Calculated properties

When Li2Ba2PSb (#187) is calculated with LDA (remark: doubtful), the conduction-band effective mass is 0.37 mₑ.

When a Mg substitutional on Ga in InGaAl2O6 (#160) (1 in every 4 substituted) is calculated with r²SCAN+rVV10, the substitution energy E_sub is 0.50 eV.